Calculated properties

K$_3$Rb$_3$H$_4$Br$_2$ (C2, monoclinic) by BLYP+D3 => average electron effective mass 0.64 m_0
HgZn$_7$S$_6$Se$_2$ (P3m1, trigonal) by r²SCAN-L => average electron effective mass 0.18 m_0